- Ca5MgGa6 (space group Immm): r2SCAN interband ε2 (0.5 eV) 119, interband ε2 (0.75 eV) 49, interband ε2 (1 eV) 35, interband ε2 (1.25 eV) 35, interband ε2 (1.5 eV) 25, interband ε2 (2 eV) 13
- Sn6As2TeS3 (space group C2/m): r2SCAN+rVV10 interband ε2 (0.5 eV) 31, interband ε2 (0.75 eV) 25, interband ε2 (1 eV) 19, interband ε2 (1.25 eV) 22, interband ε2 (1.5 eV) 28, interband ε2 (2 eV) 30
- Hf2Ru5B4 (space group Pbam): r2SCAN interband ε2 (0.5 eV) 21, interband ε2 (0.75 eV) 20, interband ε2 (1 eV) 19, interband ε2 (1.25 eV) 18, interband ε2 (1.5 eV) 17, interband ε2 (2 eV) 20
- VRu2Zn (space group Fm-3m): r2SCAN interband ε2 (0.5 eV) 32, interband ε2 (0.75 eV) 5.8, interband ε2 (1 eV) 7.0, interband ε2 (1.25 eV) 15, interband ε2 (1.5 eV) 32, interband ε2 (2 eV) 58